Calculated properties

[r²SCAN+U] cubic NiMg6O8 [Fm-3m]: largest ω_LO among the polar modes = 688 cm⁻¹
[r²SCAN+U and HSE06] monoclinic VNbSr2O6 [C2/m]: largest ω_LO among the polar modes = 776 cm⁻¹
[r2SCAN] cubic SiO2 [I-43m]: largest ω_LO among the polar modes = 1230 cm⁻¹
[r2SCAN] orthorhombic Zn4CdSe4S [Imm2]: largest ω_LO among the polar modes = 326 cm⁻¹
[r²SCAN+rVV10 and HSE06] triclinic NbP2Se6 [P1]: largest ω_LO among the polar modes = 499 cm⁻¹
[r²SCAN+U and HSE06] tetragonal NbCrO4 [I4_1md]: largest ω_LO among the polar modes = 820 cm⁻¹
[r²SCAN+U and PBEsol+U] monoclinic Al4CoB2O10 [P2_1/c]: largest ω_LO among the polar modes = 1174 cm⁻¹
[r2SCAN] SnSi2O6 [C2/c]: largest ω_LO among the polar modes = 1210 cm⁻¹